tetragonal La4PdNi [P4/mcc], (101) face, film thickness 4.7 Å / r²SCAN / electronic DOS in a window of about ±0.2 eV centered on the Fermi energy: 1.281 states/eV per atom
tetragonal SmSF [P4/nmm], (100) face, film thickness 3.9 Å / r²SCAN / largest local spin magnetic moment μ_spin: 5.073 μ_B
SrLaFeSnO6 [Pc] / PBEsol+U (remark: not the ground state) / largest local spin magnetic moment μ_spin: 4.162 μ_B
orthorhombic PbGe4 [Imm2] / PET-OMAD-S (machine-learned potential) / Hill-averaged shear modulus G_H: 26.89 GPa / polycrystalline Young's modulus (Hill): 68.63 GPa / maximum zone-centre vibrational frequency of the computational cell: 262.6 cm-1 / VRH Poisson's ratio: 0.276 / isotropic aggregate V_P: 3.702 km/s / v_t (polycrystal): 2.059 km/s
rhombohedral Sr4IrO6 [R-3c] / PBEsol+SOC / magnetic moment per atom: 0.06 μB per atom
hexagonal SrLaIn [P6_3/mmc], (10-10) face, film thickness 9.7 Å / r²SCAN / average nearest-neighbor distance: 3.304 Å / slab thickness between the outermost nuclei: 8.208 Å / smallest interatomic separation: 3.130 Å
monoclinic MgGeP2O8 [C2/m], neutral Ge vacancy (V_{Ge}), 48-atom cell, chemical potentials of the pure elements / GGA-PBEsol (remark: doubtful) / formation energy E_f: 10.93 eV
monoclinic Ge6Si5C [Pm], substitutional As on the Si site (As_{Si}) (site 2 of 5), 1-in-10 replacement / PET-MAD-S 1.6 (machine-learned potential) / substitution energy E_sub: 0.14 eV
HfZrTiTe4Se2 [Cm] / r2SCAN+D3(BJ) / formation energy: -1.12 eV atom⁻¹
rhombohedral ordered Mg0.5Zn0.5Al2O4 [R3m] / mBJ / theoretical maximum gap around the Fermi energy: 5.037 eV / theoretical occupied-unoccupied gap: 5.037 eV
orthorhombic BaIr [Pnma] / r²SCAN / atomic volume: 30.7 Å3/atom
trigonal MgBe2P2 [P-3m1], neutral Be vacancy (V_{Be}), 45-atom cell, chemical potentials of the pure elements / r²SCAN / formation energy E_f: 2.16 eV
CaCu2As2 [P-3m1], (11-20) surface, 6.0 Å film / HSE / vacuum work function: 4.30 eV
monoclinic Tl2Se5 [C2/m], (010) face, film thickness 12.3 Å / BEEF-vdW / conduction band minimum below the vacuum level: 4.31 eV
tetragonal Sc3Pd2 [P4/mmm], (110) face, film thickness 4.6 Å / GGA-PBEsol / vacuum work function: 3.31 eV
orthorhombic HfCo6Ga5 [Cmmm], (010) face, film thickness 12.2 Å / r²SCAN (remark: doubtful) / magnetic moment per atom: 0.30 μB per atom
trigonal Ba3MgFe2O9 [P-3m1], neutral Ba vacancy (V_{Ba}) (site 2 of 2), 30-atom cell, chemical potentials of the pure elements / r²SCAN / formation energy E_f: 9.46 eV
triclinic RhSnS [P-1] / HSE / theoretical maximum gap around the Fermi energy: 0.544 eV / theoretical occupied-unoccupied gap: 0.544 eV
orthorhombic ordered PbSnS1.5Te0.5 [Pmm2] / r²SCAN / atomic volume: 28.1 Å3/atom
trigonal HgZn2S2Se [P3m1], substitutional Ag on the Hg site (Ag_{Hg}), 1-in-4 replacement / GGA-PBEsol / substitution energy E_sub: 0.66 eV
orthorhombic TaNb2WS8 [Pmm2], substitutional Cl on the S site (Cl_{S}) (next to 1 Nb and 2 Ta), 1-in-16 replacement / rVV10 / substitution energy E_sub: -0.78 eV
monoclinic ordered CsK0.5Rb0.5Te3 [Cm] / GGA-PBEsol / m_e*: 0.58 m₀
β-Ge3N4 [P63/m], (10-10) surface, 13.9 Å film / TM / theoretical energy band gap: 1.62 eV
orthorhombic Ti7Rh [Immm] / MACE-MPA-0 (machine-learned potential) / Hill-averaged shear modulus G_H: 43.14 GPa / polycrystalline Young's modulus (Hill): 117.1 GPa / VRH Poisson's ratio: 0.357 / isotropic aggregate V_P: 5.930 km/s / v_t (polycrystal): 2.794 km/s / θ_D from the mean sound velocity: 368.1 K
tetragonal ordered Ta0.125Nb0.875 [I4/mmm] / r²SCAN / electronic DOS in a window of about ±0.4 eV centered on the Fermi energy: 1.377 states/eV per atom
monoclinic SnSe5 [C2/m], 2D form, 2 ML / TASK / conduction band minimum below the vacuum level: 4.83 eV
tetragonal CsAuH3 [I4/mmm], substitutional Rb on the Cs site (Rb_{Cs}), 1-in-6 replacement / HSE (remark: doubtful: it includes the strain energy of another functional's geometry) / substitution energy E_sub: 0.13 eV
ScTlGeCl6, thin film exposing the (11-20) face, ~10 Å thick, indexed on the ordered crystal's axes, outermost Cl replaced by I / HSE / theoretical lowest direct bandgap: 4.053 eV
monoclinic ScSbSe2Te [Cm], 2D form, 2 ML / LDA (remark: doubtful) / valence band maximum below the vacuum level: 4.31 eV
orthorhombic EuI2 [Pbca], neutral I vacancy (V_{I}) (3-fold site), iodine-rich, 24 atoms/cell / HSE (remark: doubtful: it includes the strain energy of another functional's geometry) / formation energy E_f: 3.58 eV
tetragonal NbMn4P2 [P4_2/mnm] / HSE (remark: doubtful: it includes the strain energy of another functional's geometry) / formation energy: 0.48 eV atom⁻¹
tetragonal ordered NbW0.8Mo0.2 [P4/mmm], (101) face, film thickness 6.3 Å / HSE / vacuum work function: 3.87 eV